Simulation summary

| Crystal | Symmetry | Method | Remark | ΔH_f [eV per atom] |
|---|---|---|---|---|
| trigonal HfMo2Si3C6 | #156 | PET-OMat-S (machine-learned potential) | - | 0.07 |
| trigonal PbSn2Te3 | #164 | RPA@r2SCAN | - | -0.33 |
| monoclinic C6H21BN3P | #9 | PET-OMAD-S+D3(BJ) (machine-learned potential) | - | -0.19 |
| tetragonal Cs2N3Cl | #127 | PBEsol+D3(BJ) | - | -1.10 |
| rhombohedral ZnAl4As4Se | #160 | optB86b-vdW | - | -0.53 |
| rhombohedral In6AlSb7 | #146 | r2SCAN | - | -0.24 |
| rhombohedral OsP6O12 | #148 | MACE-MPA-0 (machine-learned potential) | doubtful: it includes the strain energy of another functional's geometry | -1.56 |
| hexagonal Hf6HgBi2 | #189 | r2SCAN | - | -0.13 |